compound & space group & case & method & result \\
\hline
SrRhGe2Si & I4mm & neutral Si-on-Ge antisite, 25-atom cell & r2SCAN & density of states within about 0.4 eV of the Fermi level 0.359 states/eV per atom \\
Ba3AlO5 & I4/mcm & - & HSE06 & density of states within about 0.4 eV of the Fermi level 0.590 states/eV per atom \\
ZrNbGa & P4/nmm & - & HSE06 & density of states within about 0.4 eV of the Fermi level 0.649 states/eV per atom \\
La8Bi3Te4Se & R-3m & Mo substituting for Bi, 1 in 6 & PBEsol & density of states within about 0.4 eV of the Fermi level 0.499 states/eV per atom \\
orthorhombic Al6Co4Cu4IrPt & Fmm2, no. 42 & - & PBEsol & density of states within about 0.4 eV of the Fermi level 0.542 states/eV per atom; energy of mixing from Co2PtCu2Al3 and Co2IrCu2Al3 in the Pmm2 structure 2.569 meV/atom \\
NiCu4Al2 & R3m & - & SG4 & density of states within about 0.4 eV of the Fermi level 0.422 states/eV per atom \\
cubic HfMgZn2 & Fm-3m, no. 225 & Zn-site Ga, 1 out of 16 & PBEsol & density of states within about 0.4 eV of the Fermi level 0.378 states/eV per atom \\
monoclinic Ag2BaCaZn2 & C2/m, no. 12 & Ca-site Mg, 1 out of 4 & r2SCAN & density of states within about 0.4 eV of the Fermi level 0.565 states/eV per atom \\
cubic CHfN3Zr3 & Pm-3m, no. 221 & - & HISS & density of states within about 0.4 eV of the Fermi level 0.246 states/eV per atom \\
orthorhombic AsPd14Zn & Amm2, no. 38 & Pd-site Ag (site 1 of 7), 1 out of 28 & HSE06 & density of states within about 0.4 eV of the Fermi level 0.666 states/eV per atom \\
rhombohedral Ga2Mg2Pt3 & R-3m, no. 166 & neutral C at an interstitial site, 28-atom supercell & r2SCAN+rVV10+SOC & density of states within about 0.4 eV of the Fermi level 0.281 states/eV per atom \\
tetragonal Ba3Mg2Zn & P4/mmm, no. 123 & - & HSE06 & density of states within about 0.4 eV of the Fermi level 0.788 states/eV per atom \\
tetragonal AuIn4Pd15 & P4/mmm, no. 123 & neutral missing In atom (site 1 of 2), 40-atom supercell & PBEsol & density of states within about 0.4 eV of the Fermi level 0.893 states/eV per atom \\
trigonal Si3Zr5 & P-31m, no. 162 & Si-site Ge, 1 out of 18 & HSEsol & density of states within about 0.4 eV of the Fermi level 0.355 states/eV per atom \\
tetragonal As2HfTi2Zr & I4mm, no. 107 & - & HSE12s & density of states within about 0.4 eV of the Fermi level 0.428 states/eV per atom \\
tetragonal Al3Mo4 & I4/mmm, no. 139 & - & r2SCAN+SOC & density of states within about 0.4 eV of the Fermi level 0.494 states/eV per atom \\